## the coincidence interface of Rh(111) with bcc Ta(110), matched at 6:5 surface cells, rotated by 19.5°, Ta strained by -0.4% and -2.4%
r²SCAN results
remark: not checked against measurements; an idealized interface
work of cleaving inside the Rh, leaving its interfacial layer attached: 3.47 J/m²

## gaseous SnCl(OH)3⁻, doublet, anion of: chlorotrihydroxotin
ωB97X-D3(BJ) results
lowest Hirshfeld spin population on one hydroxo ligand: 0.05
highest Hirshfeld spin population on one hydroxo ligand: 0.15